Simulation summary

1. CuPtCo [Pmmn]: r²SCAN largest spin moment within a sphere 2.16 μB
2. Rb2PbUS4 [P2/m]: r²SCAN+rVV10 largest spin moment within a sphere 1.92 μB
3. copper germanate [P$\bar{1}$]: r²SCAN+U largest spin moment within a sphere 0.74 μB
4. Ti$_{3}$MnLi$_{4}$S$_{8}$ [R$\bar{3}$m]: r²SCAN largest spin moment within a sphere 4.22 μB
5. Sc3MgC [Pmmm]: r²SCAN largest spin moment within a sphere 0.27 μB
6. Au$_{5}$Pd$_{5}$Fe$_{2}$ [C2/m]: r²SCAN largest spin moment within a sphere 3.55 μB
7. Hf$_{4}$FeS$_{8}$ [C2/m]: r²SCAN largest spin moment within a sphere 2.99 μB
8. Al$_{2}$V$_{3}$Ti [P4/nmm]: r²SCAN largest spin moment within a sphere 1.65 μB, best other order less best altermagnet -53 meV per magnetic atom
9. IrFe$_{2}$Cl$_{8}$ [Cm]: r²SCAN+U+rVV10 largest spin moment within a sphere 3.82 μB
10. V$_{2}$CsO$_{5}$ [P2$_{1}$/c]: r²SCAN+U largest spin moment within a sphere 0.67 μB, best other order less best altermagnet -3.1 meV per magnetic atom
11. La$_{3}$Si [Cmcm]: r²SCAN largest spin moment within a sphere 0.16 μB
12. AuCuKBr$_{6}$ [P1]: r²SCAN+U+rVV10 largest spin moment within a sphere 0.47 μB